DFT results

## orthorhombic BiAu2Ca2 [Cmmm]
r2SCAN+rVV10 results
DOS at the Fermi level (SOC included): 0.25 per eV per atom

## monoclinic Bi2Na3SbTe6 [C2/m], Mössbauer signal from 121Sb nuclei
r2SCAN+rVV10 results
δ(Sb) relative to InSb: -7.25 mm/s
Sb quadrupole coupling constant: -0.59 mm/s
zz component of the Sb electric-field-gradient tensor in its principal axis system: 1.34 ×10²¹ V/m²
η_Q(Sb): 0.21

## monoclinic Zr3C2N [C2/c]
r2SCAN results
CIELAB lightness: 60
a* (CIELAB colour): -3
b* coordinate in CIELAB colour space: -8
C*_ab: 9

## LaMg3Ga2 [Immm]
r2SCAN results
ΔE_f: -0.36 eV per atom

## tetragonal ordered CaNi2Ge1.5Si0.5 [P-4m2]
r2SCAN results
CIELAB lightness: 80
a* (CIELAB colour): 1
b* coordinate in CIELAB colour space: 13
C*_ab: 13

## orthorhombic CuBiAgO4 [Imma]
r2SCAN+U results
zz component of the Cu electric-field-gradient tensor in its principal axis system: -11.4 ×10²¹ V/m²
η_Q(Cu): 0.18
absolute value of eQV_zz/h at the copper nucleus: 60.5 MHz
position of the highest-frequency peak in the copper NQR spectrum: 30.4 MHz

## hexagonal Al3Au2La [P6/mmm]
r2SCAN results
plasma energy: 5.50 eV
v_F,rms: 9.07 ×10⁵ m/s
electrical resistivity times electron MFP: 15.2 ×10⁻¹⁶ Ω m²
ħω_p,min: 5.20 eV
Drude plasma energy (maximum over directions): 5.64 eV
electrical resistivity times electron mean free path (ρ·λ) for transport along the best axis: 14.0 ×10⁻¹⁶ Ω m²

## CsLuS2 [P63/mmc]
r2SCAN+rVV10 results
energy spacing of the two uppermost valence bands: 0.00 eV

## monoclinic Pt8Rh2Fe [C2/m]
r2SCAN results
mean Bader charge on iron atoms: 1.05 e
mean Bader charge on rhodium atoms: 0.24 e
mean Bader charge on platinum atoms: -0.19 e

## trigonal BiPdTi2 [P-3m1]
r2SCAN+rVV10 results
absolute value of eQV_zz/h at the bismuth nucleus: 146 MHz
position of the highest-frequency peak in the bismuth NQR spectrum: 24.3 MHz

## trigonal Pt2MgO6 [P-31m]
r2SCAN results
absolute value of eQV_zz/h at the oxygen nucleus: 5.92 MHz
position of the highest-frequency peak in the oxygen NQR spectrum: 1.69 MHz

## ScHTe [P-6m2]
r2SCAN results
bulk/shear modulus ratio: 1.41
longitudinal wave velocity: 5.21 km/s
shear-wave speed c_s: 3.15 km/s
v_m: 3.48 km/s
Debye temperature θ_D: 405 K
minimum lattice thermal conductivity: 0.98 W m⁻¹ K⁻¹

## orthorhombic CoSmGe [Pnma]
r2SCAN results
density of states at the Fermi energy: 0.66 per eV per atom

## K3Cu2F7 [I4/mmm]
r2SCAN results
shear modulus of elasticity: 22.7 GPa
modulus of elasticity in tension: 60.4 GPa
Poisson's ratio ν: 0.33
theoretical density: 3.68 g cm⁻³
bulk modulus −V(∂P/∂V): 58.2 GPa
universal elastic anisotropy index: 0.13

## hexagonal IrScY [P-62m]
r2SCAN results
real part of the relative permittivity at 633 nm: 2.7
absorptive part ε_2 of the complex permittivity for 633 nm light: 18

## monoclinic CaCsAsO4 [P2_1/m]
r2SCAN results
effective mass of conduction electrons along a direction inclined 8° to the reciprocal lattice vector a*: 0.47 m₀
conduction-band effective mass along b: 0.48 m₀
electron effective mass along a direction 8° from [001]: 0.50 m₀

## tetragonal GaRuSc2C [P4/mmm]
r2SCAN results
ΔE_f: -0.60 eV per atom

## hexagonal close-packed Os
r2SCAN results
real part of the relative permittivity at 633 nm: 11
absorptive part ε_2 of the complex permittivity for 633 nm light: 10

## orthorhombic MoTa3 [Pmma]
r2SCAN results
ρλ figure of merit along the worst transport axis: 12.7 ×10⁻¹⁶ Ω m²

## trigonal Ba3Po2Se [P-3m1]
r2SCAN+rVV10 results
E_hull: 19 meV/atom
cohesive energy: 4.40 eV per atom
theoretical density: 5.96 g cm⁻³
formation energy E_f calculated with spin–orbit coupling (SOC): -1.957 eV per atom

## Pd2RhTe2 [Ibam]
r2SCAN results
single-crystal elastic constant C11: 178 GPa
single-crystal elastic constant C12: 82.7 GPa
single-crystal elastic constant C13: 76.5 GPa
single-crystal elastic constant C22: 180 GPa
single-crystal elastic constant C23: 89.8 GPa
single-crystal elastic constant C33: 174 GPa

## BaFeMo2O8 [C2/m]
r2SCAN+U results
saturation magnetisation μ_0M_s: 0.23 T

## tetragonal SnGa3Pd4Ca2 [P-4m2]
r2SCAN results
shortest Pd–Ga bond length: 2.46 angstrom
shortest Pd–Sn bond length: 2.64 angstrom
shortest Ca–Pd bond length: 3.28 angstrom

## orthorhombic Sn2InRu [Cmcm]
r2SCAN results
mean imaginary part of the interband dielectric function from 800 to 2500 nm: 22